Simulation summary

Task: estimate the hybrid DFT (HSE06) result for MgCd2ZnTe4 (R3m) (R3m order with 10% unlike pairs).
Answer: theoretical density 5.144 g/cm3, mean distance to the closest neighbouring atom 2.764 Å, unit-cell edge length a 4.545 Å and unit-cell edge length c 89.32 Å

Task: estimate the MACE-MPA-0 (machine-learned potential) result for Ba4PbO5 (I4/m) (remark: without LO-TO splitting).
Answer: maximum zone-center phonon frequency (no LO-TO splitting) 276 cm^-1

Task: estimate the DFT (PBEsol) result for PtCdBa (P4/nmm) (remark: doubtful).
Answer: electronic density of states near the Fermi level (within about 0.2 eV) 0.303 states/eV per atom

Task: estimate the DFT (r2SCAN) result for ZnAuRhV (I-4m2) (in the TaRhAuZn lattice).
Answer: magnetization M 0.54 μB/atom